First-principles data

We ran r2SCAN on Ta3P5 (space group Cmcm) (+1.5% biaxial strain in the (010) plane) and found that its N(E) within ~0.4 eV of E_F is 0.484 states/eV per atom, its E_strain is 5.096 meV atom⁻¹ and its average of the two in-plane principal stresses (tension taken as positive) is 2.836 GPa.
We ran rVV10 on Ti4Ta4Se3S (space group #107) and found that its N(E) within ~0.4 eV of E_F is 0.627 states/eV per atom.